DFT results

formula, symmetry, method, net moment [μB/atom]
ScMg2Zr4, No. 65, DFT (r2SCAN), 0.20
Sc2Co3Ir, No. 166, DFT (r2SCAN), 0.67
La2Co2Ge, No. 15, DFT (r2SCAN), 0.00
CaSc2Ni9, No. 166, DFT (r2SCAN), 0.20
ScZr2As, No. 63, DFT (r2SCAN), 0.00
NaAg2MnBr6, No. 146, r2SCAN+U+rVV10, 0.46
Sr3MnFeO7, No. 107, r2SCAN+U, 0.33
CdPdNpO6, No. 163, DFT (r2SCAN), 0.00
Ba4FeTa10O30, Imm2, r2SCAN+U, 0.09
ZrTiGe, No. 129, DFT (r2SCAN), 0.00
Ca2NiZn2P3, No. 194, DFT (r2SCAN), 0.04
NiRh6Ir5, No. 65, DFT (r2SCAN), 0.00
Sr3Cu2O4F2, I4/mmm, DFT (r2SCAN), 0.00
fluorite PuO2, -, r2SCAN+U, 0.00
Ta2Ni9Au, No. 123, DFT (r2SCAN), 0.01
TiVAt6, P-31m, r2SCAN+rVV10, 0.00
RbCrH2F6, No. 15, r2SCAN+U+rVV10, 0.30
V3CrGa2N2, P3m1, DFT (r2SCAN), 0.00
ScNb2O6, P21/c, DFT (r2SCAN), 0.10
Y2Fe3Al, No. 166, DFT (r2SCAN), 0.00
CoPtNpO6, No. 163, r2SCAN+U, 0.44
Li4Y5Tl4, No. 87, DFT (r2SCAN), 0.10
C10H14MnO9, P-1, r2SCAN+rVV10, 0.00
Ni8Pd6Cu, No. 2, DFT (r2SCAN), 0.54